{"formula": "the gas-phase ligand exchange MoHCp(CO)3 + SiH3N(CH3)2 → Mo(N(CH3)2)Cp(CO)3 + SiH4", "xc": "transition-state theory with Eckart tunneling on ωB97M-V//ωB97X-D3(BJ)", "remark": "not checked against measurements; part of the path wasn't followed, so the barrier may be higher", "log10 rate constant (cm3 molecule-1 s-1, 100 °C, high-P limit)": -51.3, "log10 rate constant (cm3 molecule-1 s-1, 200 °C, high-P limit)": -43.9, "log10 rate constant (cm3 molecule-1 s-1, 300 °C, high-P limit)": -39.1, "log10 rate constant (cm3 molecule-1 s-1, 400 °C, high-P limit)": -35.6}
{"formula": "gas-phase ligand exchange NiCl2 + SiH3N(CH3)2 → Ni(N(CH3)2)Cl + SiH3Cl", "xc": "transition-state theory with Eckart tunneling on ωB97M-V//ωB97X-D3(BJ)", "remark": "not checked against measurements; the pair may be trapped as a complex", "log10 rate constant (cm3 molecule-1 s-1, 100 °C, high-P limit)": -16.2, "log10 rate constant (cm3 molecule-1 s-1, 200 °C, high-P limit)": -15.8, "log10 rate constant (cm3 molecule-1 s-1, 300 °C, high-P limit)": -15.5, "log10 rate constant (cm3 molecule-1 s-1, 400 °C, high-P limit)": -15.3}
{"formula": "the gas-phase protolysis Ru(CH3)Cp(CO)2 + N2H4 → Ru(NH2NH)(CH3)(CO)2 + CpH", "xc": "transition-state theory with Eckart tunneling on ωB97M-V//ωB97X-D3(BJ)", "remark": "this method missed its lab check on rates", "log10 rate constant (cm3 molecule-1 s-1, 100 °C, high-P limit)": -30.6, "log10 rate constant (cm3 molecule-1 s-1, 200 °C, high-P limit)": -27.3, "log10 rate constant (cm3 molecule-1 s-1, 300 °C, high-P limit)": -25.1, "log10 rate constant (cm3 molecule-1 s-1, 400 °C, high-P limit)": -23.6}
{"formula": "the gas-phase protolysis SiHCl2N(CH3)2 + HCl → SiCl3N(CH3)2 + H2", "xc": "transition-state theory with Eckart tunneling on r²SCAN-D4//ωB97X-D3(BJ)", "remark": "the same calculation in ωB97M-V missed its lab check on rates", "log10 rate constant (cm3 molecule-1 s-1, 100 °C, high-P limit)": -32.2, "log10 rate constant (cm3 molecule-1 s-1, 200 °C, high-P limit)": -28.3, "log10 rate constant (cm3 molecule-1 s-1, 300 °C, high-P limit)": -25.7, "log10 rate constant (cm3 molecule-1 s-1, 400 °C, high-P limit)": -23.8}
{"formula": "TaI5 + SiH(CH3)3 → TaHI4 + SiI(CH3)3 (gas-phase ligand exchange)", "xc": "transition-state theory with Eckart tunneling on r²SCAN-D4//ωB97X-D3(BJ)", "remark": "not checked against measurements", "log10 rate constant (cm3 molecule-1 s-1, 100 °C, high-P limit)": -22.8, "log10 rate constant (cm3 molecule-1 s-1, 200 °C, high-P limit)": -21.2, "log10 rate constant (cm3 molecule-1 s-1, 300 °C, high-P limit)": -20.2, "log10 rate constant (cm3 molecule-1 s-1, 400 °C, high-P limit)": -19.4}
{"formula": "InF3 + SiCl(CH3)3 → InClF2 + SiF(CH3)3 (gas-phase ligand exchange)", "xc": "transition-state theory with Eckart tunneling on PW6B95-D3(BJ)//ωB97X-D3(BJ)", "remark": "not checked against measurements; overstated, as the saddle lies below the reactants", "log10 rate constant (cm3 molecule-1 s-1, 100 °C, high-P limit)": -9.7, "log10 rate constant (cm3 molecule-1 s-1, 200 °C, high-P limit)": -10.3, "log10 rate constant (cm3 molecule-1 s-1, 300 °C, high-P limit)": -11.0, "log10 rate constant (cm3 molecule-1 s-1, 400 °C, high-P limit)": -11.5}
{"formula": "insertion channel of the gas-phase SiF2 + GeH4 reaction leading to GeH3SiHF2", "xc": "transition-state theory with Eckart tunneling on CCSD(T)//ωB97X-D3(BJ)", "remark": "the same calculation in ωB97M-V missed its lab check on rates; may be far slower at low pressure; its basis overbinds saddles with such heavy atoms, so the barrier is probably too low", "log10 rate constant (cm3 molecule-1 s-1, 100 °C, high-P limit)": -31.9, "log10 rate constant (cm3 molecule-1 s-1, 200 °C, high-P limit)": -27.8, "log10 rate constant (cm3 molecule-1 s-1, 300 °C, high-P limit)": -25.1, "log10 rate constant (cm3 molecule-1 s-1, 400 °C, high-P limit)": -23.2}
{"formula": "gas-phase oxidative-addition pathway from Ni(CO)3 + HF to NiHF(CO)3", "xc": "transition-state theory with Eckart tunneling on ωB97M-V//ωB97X-D3(BJ)", "remark": "this method missed its lab check on rates; may be far slower at low pressure", "log10 rate constant (cm3 molecule-1 s-1, 100 °C, high-P limit)": -34.0, "log10 rate constant (cm3 molecule-1 s-1, 200 °C, high-P limit)": -29.4, "log10 rate constant (cm3 molecule-1 s-1, 300 °C, high-P limit)": -26.4, "log10 rate constant (cm3 molecule-1 s-1, 400 °C, high-P limit)": -24.3}
{"formula": "RuOF4 + AlH(CH3)2 → RuH(O)F3 + Al(CH3)2F (gas-phase ligand exchange)", "xc": "transition-state theory with Eckart tunneling on PBE0-D3(BJ)//ωB97X-D3(BJ)", "remark": "not checked against measurements; a far lower saddle may exist; overstated, as the saddle lies below the reactants", "log10 rate constant (cm3 molecule-1 s-1, 100 °C, high-P limit)": -10.0, "log10 rate constant (cm3 molecule-1 s-1, 200 °C, high-P limit)": -10.9, "log10 rate constant (cm3 molecule-1 s-1, 300 °C, high-P limit)": -11.5, "log10 rate constant (cm3 molecule-1 s-1, 400 °C, high-P limit)": -11.9}
{"formula": "gas-phase abstraction Co(EtCp)2 + H → Co(cyclo[C(CH2CH2)CHCHCHCH])(EtCp) + H2", "xc": "transition-state theory with Eckart tunneling on ωB97M-V//ωB97X-D3(BJ)", "remark": "not checked against measurements", "log10 rate constant (cm3 molecule-1 s-1, 100 °C, high-P limit)": -16.1, "log10 rate constant (cm3 molecule-1 s-1, 200 °C, high-P limit)": -15.0, "log10 rate constant (cm3 molecule-1 s-1, 300 °C, high-P limit)": -14.2, "log10 rate constant (cm3 molecule-1 s-1, 400 °C, high-P limit)": -13.6}
{"formula": "gas-phase oxidative addition NbCp(CO)3 + CH4 → NbH(CH3)Cp(CO)3", "xc": "transition-state theory with Eckart tunneling on PBE0-D3(BJ)//ωB97X-D3(BJ)", "remark": "the same calculation in ωB97M-V missed its lab check on rates; part of the path wasn't followed, so the barrier may be higher; may be far slower at low pressure", "log10 rate constant (cm3 molecule-1 s-1, 100 °C, high-P limit)": -20.6, "log10 rate constant (cm3 molecule-1 s-1, 200 °C, high-P limit)": -19.0, "log10 rate constant (cm3 molecule-1 s-1, 300 °C, high-P limit)": -17.8, "log10 rate constant (cm3 molecule-1 s-1, 400 °C, high-P limit)": -17.0}
{"formula": "gas-phase reaction SiH2I2 + (CH3)3CNH2 → SiHI2NHC(CH3)3 + H2", "xc": "transition-state theory with Eckart tunneling on r²SCAN-D4//ωB97X-D3(BJ)", "remark": "the same calculation in ωB97M-V missed its lab check on rates", "log10 rate constant (cm3 molecule-1 s-1, 100 °C, high-P limit)": -31.8, "log10 rate constant (cm3 molecule-1 s-1, 200 °C, high-P limit)": -28.7, "log10 rate constant (cm3 molecule-1 s-1, 300 °C, high-P limit)": -26.5, "log10 rate constant (cm3 molecule-1 s-1, 400 °C, high-P limit)": -24.9}
{"formula": "gas-phase reaction of Al(N(CH3)2)3 with N2H4 to form Al(N(CH3)2)2(NH2NH) and HN(CH3)2", "xc": "transition-state theory with Eckart tunneling on PW6B95-D3(BJ)//ωB97X-D3(BJ)", "remark": "the same calculation in ωB97M-V missed its lab check on rates; a lower saddle may exist; overstated, as the saddle lies below the reactants", "log10 rate constant (cm3 molecule-1 s-1, 100 °C, high-P limit)": -12.0, "log10 rate constant (cm3 molecule-1 s-1, 200 °C, high-P limit)": -12.4, "log10 rate constant (cm3 molecule-1 s-1, 300 °C, high-P limit)": -12.7, "log10 rate constant (cm3 molecule-1 s-1, 400 °C, high-P limit)": -12.8}
{"formula": "MoO2I2 + TiCl4 → MoO2ClI + TiCl3I (gas-phase ligand exchange)", "xc": "transition-state theory with Eckart tunneling on PW6B95-D3(BJ)//ωB97X-D3(BJ)", "remark": "not checked against measurements", "log10 rate constant (cm3 molecule-1 s-1, 100 °C, high-P limit)": -18.4, "log10 rate constant (cm3 molecule-1 s-1, 200 °C, high-P limit)": -17.8, "log10 rate constant (cm3 molecule-1 s-1, 300 °C, high-P limit)": -17.4, "log10 rate constant (cm3 molecule-1 s-1, 400 °C, high-P limit)": -17.1}
{"formula": "gas-phase reaction MoO2(acac)2 + SiH3NHSiH3 → MoO(N(SiH3)2)(acac)2(OH)", "case": "second reactant: a molecular model of an imide bridge; surface modeled: silicon nitride; acac: acetylacetonate", "xc": "transition-state theory with Eckart tunneling on r²SCAN-D4//ωB97X-D3(BJ)", "remark": "not checked against measurements; part of the path wasn't followed, so the barrier may be higher", "log10 rate constant (cm3 molecule-1 s-1, 100 °C, high-P limit)": -30.1, "log10 rate constant (cm3 molecule-1 s-1, 200 °C, high-P limit)": -27.4, "log10 rate constant (cm3 molecule-1 s-1, 300 °C, high-P limit)": -25.5, "log10 rate constant (cm3 molecule-1 s-1, 400 °C, high-P limit)": -24.1}
{"formula": "the gas-phase protolysis B(CH3)(NH2)2 + NH3 → B(NH2)3 + CH4", "xc": "transition-state theory with Eckart tunneling on PW6B95-D3(BJ)//ωB97X-D3(BJ)", "remark": "the same calculation in ωB97M-V missed its lab check on rates", "log10 rate constant (cm3 molecule-1 s-1, 100 °C, high-P limit)": -41.5, "log10 rate constant (cm3 molecule-1 s-1, 200 °C, high-P limit)": -35.7, "log10 rate constant (cm3 molecule-1 s-1, 300 °C, high-P limit)": -31.8, "log10 rate constant (cm3 molecule-1 s-1, 400 °C, high-P limit)": -28.9}
{"formula": "gas-phase reaction SnH(CH3)3 + H2 → SnH2(CH3)2 + CH4", "xc": "transition-state theory with Eckart tunneling on CCSD(T)//ωB97X-D3(BJ)", "remark": "the same calculation in ωB97M-V missed its lab check on rates; its basis overbinds saddles with such heavy atoms, so the barrier is probably too low", "log10 rate constant (cm3 molecule-1 s-1, 100 °C, high-P limit)": -49.2, "log10 rate constant (cm3 molecule-1 s-1, 200 °C, high-P limit)": -42.1, "log10 rate constant (cm3 molecule-1 s-1, 300 °C, high-P limit)": -37.0, "log10 rate constant (cm3 molecule-1 s-1, 400 °C, high-P limit)": -33.3}
{"formula": "gas-phase silylation reaction InF3 + SiH2Cl2 → In(SiHCl2)F2 + HF", "xc": "transition-state theory with Eckart tunneling on PW6B95-D3(BJ)//ωB97X-D3(BJ)", "remark": "not checked against measurements", "log10 rate constant (cm3 molecule-1 s-1, 100 °C, high-P limit)": -25.8, "log10 rate constant (cm3 molecule-1 s-1, 200 °C, high-P limit)": -23.3, "log10 rate constant (cm3 molecule-1 s-1, 300 °C, high-P limit)": -21.6, "log10 rate constant (cm3 molecule-1 s-1, 400 °C, high-P limit)": -20.4}
{"formula": "gas-phase reaction Al(C2H5)3 + HBr → Al(C2H5)2Br + C2H6", "xc": "transition-state theory with Eckart tunneling on ωB97M-V//ωB97X-D3(BJ)", "remark": "this method missed its lab check on rates; overstated, as the saddle lies below the reactants", "log10 rate constant (cm3 molecule-1 s-1, 100 °C, high-P limit)": -12.8, "log10 rate constant (cm3 molecule-1 s-1, 200 °C, high-P limit)": -12.9, "log10 rate constant (cm3 molecule-1 s-1, 300 °C, high-P limit)": -12.9, "log10 rate constant (cm3 molecule-1 s-1, 400 °C, high-P limit)": -12.9}
{"formula": "gas-phase reaction MoCl4 + H2O2 → Mo(OOH)Cl3 + HCl", "xc": "transition-state theory with Eckart tunneling on PBE0-D3(BJ)//ωB97X-D3(BJ)", "remark": "the same calculation in ωB97M-V missed its lab check on rates", "log10 rate constant (cm3 molecule-1 s-1, 100 °C, high-P limit)": -15.1, "log10 rate constant (cm3 molecule-1 s-1, 200 °C, high-P limit)": -14.8, "log10 rate constant (cm3 molecule-1 s-1, 300 °C, high-P limit)": -14.6, "log10 rate constant (cm3 molecule-1 s-1, 400 °C, high-P limit)": -14.5}
{"formula": "gas-phase reaction SiF4 + CH3C(O)OH → SiF3OC(CH3)(O) + HF", "xc": "transition-state theory with Eckart tunneling on CCSD(T)//ωB97X-D3(BJ)", "remark": "the same calculation in ωB97M-V missed its lab check on rates; part of the path wasn't followed, so the barrier may be higher", "log10 rate constant (cm3 molecule-1 s-1, 100 °C, high-P limit)": -21.3, "log10 rate constant (cm3 molecule-1 s-1, 200 °C, high-P limit)": -19.8, "log10 rate constant (cm3 molecule-1 s-1, 300 °C, high-P limit)": -18.8, "log10 rate constant (cm3 molecule-1 s-1, 400 °C, high-P limit)": -18.1}
{"formula": "gas-phase oxidative-addition pathway from CuI + H2O to CuH(OH)I", "xc": "transition-state theory with Eckart tunneling on r²SCAN-D4//ωB97X-D3(BJ)", "remark": "the same calculation in ωB97M-V missed its lab check on rates; part of the path wasn't followed, so the barrier may be higher; needs a change of spin, so may be far slower; may be far slower at low pressure; a path in another spin may be far faster", "log10 of the high-pressure rate constant k∞ (cm³ molecule⁻¹ s⁻¹) on the triplet potential energy surface at T = 100 °C": -41.3, "log10 of the high-pressure rate constant k∞ (cm³ molecule⁻¹ s⁻¹) on the triplet potential energy surface at T = 200 °C": -35.0, "log10 of the high-pressure rate constant k∞ (cm³ molecule⁻¹ s⁻¹) on the triplet potential energy surface at T = 300 °C": -30.9, "log10 of the high-pressure rate constant k∞ (cm³ molecule⁻¹ s⁻¹) on the triplet potential energy surface at T = 400 °C": -27.9}
{"formula": "SiF4 + SiCl4 → SiClF3 + SiCl3F (gas-phase ligand exchange)", "xc": "transition-state theory with Eckart tunneling on ωB97M-V//ωB97X-D3(BJ)", "remark": "not checked against measurements", "log10 rate constant (cm3 molecule-1 s-1, 100 °C, high-P limit)": -38.0, "log10 rate constant (cm3 molecule-1 s-1, 200 °C, high-P limit)": -32.9, "log10 rate constant (cm3 molecule-1 s-1, 300 °C, high-P limit)": -29.6, "log10 rate constant (cm3 molecule-1 s-1, 400 °C, high-P limit)": -27.3}
{"formula": "gas-phase reaction BBr(OH)2 + H2O → B(OH)3 + HBr", "xc": "transition-state theory with Eckart tunneling on PW6B95-D3(BJ)//ωB97X-D3(BJ)", "remark": "the same calculation in ωB97M-V missed its lab check on rates", "log10 rate constant (cm3 molecule-1 s-1, 100 °C, high-P limit)": -18.2, "log10 rate constant (cm3 molecule-1 s-1, 200 °C, high-P limit)": -17.1, "log10 rate constant (cm3 molecule-1 s-1, 300 °C, high-P limit)": -16.4, "log10 rate constant (cm3 molecule-1 s-1, 400 °C, high-P limit)": -15.9}
{"formula": "the gas-phase addition MoOCl3 + Si2H6 → Mo(SiH3O)(SiH3)Cl3", "xc": "transition-state theory with Eckart tunneling on r²SCAN-D4//ωB97X-D3(BJ) (ωB97X-V for some structures)", "remark": "not checked against measurements; may be far slower at low pressure", "log10 rate constant (cm3 molecule-1 s-1, 100 °C, high-P limit)": -26.5, "log10 rate constant (cm3 molecule-1 s-1, 200 °C, high-P limit)": -24.2, "log10 rate constant (cm3 molecule-1 s-1, 300 °C, high-P limit)": -22.6, "log10 rate constant (cm3 molecule-1 s-1, 400 °C, high-P limit)": -21.5}
{"formula": "SiBr3CH3 + Al(CH3)3 → SiBr2(CH3)2 + Al(CH3)2Br (gas-phase ligand exchange)", "xc": "transition-state theory with Eckart tunneling on PW6B95-D3(BJ)//ωB97X-D3(BJ)", "remark": "not checked against measurements", "log10 rate constant (cm3 molecule-1 s-1, 100 °C, high-P limit)": -26.1, "log10 rate constant (cm3 molecule-1 s-1, 200 °C, high-P limit)": -23.9, "log10 rate constant (cm3 molecule-1 s-1, 300 °C, high-P limit)": -22.4, "log10 rate constant (cm3 molecule-1 s-1, 400 °C, high-P limit)": -21.4}
{"formula": "the gas-phase ligand exchange IrCl(CO)3 + Al(C2H5)3 → Ir(C2H5)(CO)3 + Al(C2H5)2Cl", "xc": "transition-state theory with Eckart tunneling on ωB97M-V//ωB97X-D3(BJ)", "remark": "not checked against measurements; overstated, as the saddle lies below the reactants", "log10 rate constant (cm3 molecule-1 s-1, 100 °C, high-P limit)": -11.3, "log10 rate constant (cm3 molecule-1 s-1, 200 °C, high-P limit)": -12.5, "log10 rate constant (cm3 molecule-1 s-1, 300 °C, high-P limit)": -13.2, "log10 rate constant (cm3 molecule-1 s-1, 400 °C, high-P limit)": -13.6}
{"formula": "gas-phase reaction AlH(CH3)2 + CH3CH2OH → AlH(CH3CH2O)(CH3) + CH4", "xc": "transition-state theory with Eckart tunneling on PBE0-D3(BJ)//ωB97X-D3(BJ)", "remark": "the same calculation in ωB97M-V missed its lab check on rates; overstated, as the saddle lies below the reactants", "log10 rate constant (cm3 molecule-1 s-1, 100 °C, high-P limit)": -11.2, "log10 rate constant (cm3 molecule-1 s-1, 200 °C, high-P limit)": -11.9, "log10 rate constant (cm3 molecule-1 s-1, 300 °C, high-P limit)": -12.4, "log10 rate constant (cm3 molecule-1 s-1, 400 °C, high-P limit)": -12.7}
{"formula": "the gas-phase ligand exchange VOCl3 + SiH2I2 → VOCl2I + SiH2ClI", "xc": "transition-state theory with Eckart tunneling on CCSD(T)//ωB97X-D3(BJ)", "remark": "not checked against measurements; its basis overbinds saddles with such heavy atoms, so the barrier is probably too low", "log10 rate constant (cm3 molecule-1 s-1, 100 °C, high-P limit)": -28.7, "log10 rate constant (cm3 molecule-1 s-1, 200 °C, high-P limit)": -25.9, "log10 rate constant (cm3 molecule-1 s-1, 300 °C, high-P limit)": -24.0, "log10 rate constant (cm3 molecule-1 s-1, 400 °C, high-P limit)": -22.7}
{"formula": "gas-phase reaction TaH2I3 + H2 → TaH3I2 + HI", "xc": "transition-state theory with Eckart tunneling on r²SCAN-D4//ωB97X-D3(BJ)", "remark": "the same calculation in ωB97M-V missed its lab check on rates", "log10 rate constant (cm3 molecule-1 s-1, 100 °C, high-P limit)": -32.0, "log10 rate constant (cm3 molecule-1 s-1, 200 °C, high-P limit)": -27.6, "log10 rate constant (cm3 molecule-1 s-1, 300 °C, high-P limit)": -24.7, "log10 rate constant (cm3 molecule-1 s-1, 400 °C, high-P limit)": -22.7}
{"formula": "gas-phase reaction of RuCl4 with (CH3)2NNH2 to form Ru(CH3N(CH3)NH)Cl3 by proton transfer and HCl elimination", "xc": "transition-state theory with Eckart tunneling on ωB97M-V//ωB97X-D3(BJ)", "remark": "this method missed its lab check on rates; in ωB97M-V at 300 °C it's limited by collisions, so only an upper bound; a ground state's spin is unsure; overstated, as the saddle lies below the reactants", "log10 rate constant (cm3 molecule-1 s-1, 100 °C, high-P limit)": -9.5, "log10 rate constant (cm3 molecule-1 s-1, 200 °C, high-P limit)": -9.5, "log10 rate constant (cm3 molecule-1 s-1, 300 °C, high-P limit)": -9.6, "log10 rate constant (cm3 molecule-1 s-1, 400 °C, high-P limit)": -10.1}
{"formula": "gas-phase reaction CoCp2 + Si(NH2)4 → Co(NH2)Cp + Si(NH2)3(cyclo[CHCHCHCHCH])", "case": "second reactant: a molecular model of an amino group; surface modeled: silicon nitride", "xc": "transition-state theory with Eckart tunneling on r²SCAN-D4//ωB97X-D3(BJ)", "remark": "not checked against measurements; another of the model's groups binds in the highest saddle, which may lie too low; needs a change of spin, so may be far slower; a path in another spin may be far faster", "quartet-channel log₁₀[k_HPL/(cm³ molecule⁻¹ s⁻¹)] at 100 °C": -37.7, "quartet-channel log₁₀[k_HPL/(cm³ molecule⁻¹ s⁻¹)] at 200 °C": -32.9, "quartet-channel log₁₀[k_HPL/(cm³ molecule⁻¹ s⁻¹)] at 300 °C": -29.8, "quartet-channel log₁₀[k_HPL/(cm³ molecule⁻¹ s⁻¹)] at 400 °C": -27.6}